Computed values

* monoclinic O5 Sb2 Si1 in P2_1/c: r2SCAN volume 17 Å³/atom
* tetragonal Co4 Mn1 Ta1 Ti2 in P4/mmm: r2SCAN mean energy of a set of vacancies 2.06 eV
* rhombohedral Hf4 N5 Rb1 in R-3m: PBEsol computed band gap 0.0 eV
* Tm4RuPt11 in P4/m, interstitial B: r2SCAN (remark: 4f moments left out) binding energy of one added B atom 2.74 eV, volume that one added B atom takes up 3.5 Å³, change of the cell's net moment with one B atom added 1.8 μB
* orthorhombic Al9 La2 in Cmcm: r2SCAN root-mean-square Fermi velocity 4.41 10⁵ m/s, plasma frequency along a 3.84 eV, plasma frequency along b 3.03 eV, plasma frequency along c 4.10 eV
* monoclinic Cs4 Li3 Mg1 Sb1 Te3 in P2_1/m: HSE06+D3 volume 32 Å³/atom
* Ba10Sr6La4Cu5O10N10 in Immm: PBEsol formation energy -1.6 eV/atom
* KTh2(PO4)3 in R-3c: HSE06 computed band gap 6.7 eV